r2SCAN run on Hf₂Sn (space group #62), (011) facet finished: surface energy = 1.59 J/m2
r2SCAN run on MoBe₂ (space group #194), (202̄1) facet finished: surface energy = 3.26 J/m2
r2SCAN+rVV10 run on IrSiTe (space group #43), (101) facet (remark: may be polar) finished: surface energy = 1.38 J/m2
r2SCAN run on MgIrSn (space group #216), (331) facet finished: surface energy = 1.15 J/m2
r2SCAN run on Pd₆Hg₂Sb (space group #65), (041) facet finished: surface energy = 1.08 J/m2
r2SCAN run on Ba₂LaAlO₅ (space group #140), (111) facet (remark: perhaps lowered by a distortion) finished: surface energy = 0.42 J/m2
r2SCAN run on MnPtAu (space group #44), (013) facet finished: surface energy = 1.34 J/m2
r2SCAN+rVV10 run on Y₆Mg₃O₂N₂Se₆F₂ (space group #2), (2̄12) facet finished: surface energy = 0.78 J/m2
r2SCAN run on MgAuGa (space group P-62m), (10-11) surface finished: surface energy = 0.84 J/m2
r2SCAN+rVV10 run on B₃AsP₂ (space group #36), (100) facet finished: surface energy = 1.74 J/m2
r2SCAN+rVV10 run on LiSrSb (space group #62), (013) facet finished: surface energy = 0.79 J/m2
r2SCAN+rVV10 run on ordered Sn₀.₇₅Ge₀.₂₅Te (space group #160), (101̄1) facet finished: surface energy = 0.34 J/m2
r2SCAN run on Zn24S23 (space group Pm), (10-1) surface (remark: may be polar) finished: surface energy = 0.64 J/m2
r2SCAN+rVV10 run on CsBiO₂ (space group #57), (100) facet finished: surface energy = 0.17 J/m2
r2SCAN+rVV10 run on CsPaO3 (space group Pm-3m), (110) surface finished: surface energy = 1.09 J/m2
r2SCAN run on Rh₂AlPb (space group #123), (001) facet finished: surface energy = 0.21 J/m2